Crystal; Case; Method; Remark; log10 of the rate constant for non-dissociative desorption in s⁻¹ at 150 °C
amorphous HfO2 with 6.7 OH per nm²; "tetrakis(dimethylamido)hafnium adsorbed on a full inhibitor layer of isopropanol (bound by iPrOH + OH* → C3H7O* + H2O; 5.0 per nm²), less one molecule per cell,, 1.19 nm² cell"; transition-state theory on r2SCAN+rVV10; "not checked against measurements; one patch of a glass that a learned potential made; with estimated vibrations"; 11.8